| crystal | space group | theory | result |
|---|---|---|---|
| MnFr2I2Cl4 | I4/mmm | PBEsol+U | net magnetization 0.33 μ_B/atom |
| Na5H4F | C2/m | DFT-PBEsol | volume 13.4 Å³ per atom |